| compound | system | method | remark | result |
|---|---|---|---|---|
| H at the coincidence interface of Cu(111) with N-terminated WC-type TaN(0001) | substituting on the most compressed Cu site, one solute atom per 0.66 nm², matched at 4:3 surface cells, rotated by 30°, TaN strained by -0.6% and -0.6% | r2SCAN | not checked against measurements; an idealized interface, with no sites tried inside the TaN | segregation energy relative to an interstitial site in bulk Cu (negative = favorable segregation) -0.56 eV |
| O at the coincidence boundary between Cu (111) and Mo (110) | area per solute 1.11 nm², surface cell ratio 10:8, relative rotation 5.3°, residual Mo strain 0.3% / -1.7% | PBEsol | not checked against measurements; an idealized interface, with no sites tried inside the Mo | segregation energy at the most stable site, relative to an interstitial site in bulk Cu (negative = favorable segregation) -1.69 eV |
| N at the Cu/SiO2 coincidence phase boundary, (111) plane of Cu against the O-terminated (0001) plane of α-quartz SiO2 | Γ = 1/0.66 atoms/nm², 4:1 interface supercell, twisted by 0°, SiO2 lattice strained 2.8% and 2.8% | r2SCAN | not checked against measurements; an idealized interface, with no sites tried inside the SiO2 | segregation energy at the most stable site, relative to an interstitial site in bulk Cu (negative = favorable segregation) -0.62 eV |